{"compound": "Sr₂SnO₄", "space_group": "P4₂/ncm, #138", "method": "r2SCAN+rVV10 with PBEsol's Born charges and ε∞", "static dielectric constant ε0 (at 0 K)": 14.6}
{"compound": "rhombohedral perovskite PrAlO₃", "method": "PBEsol", "static dielectric constant ε0 (at 0 K)": 24.2}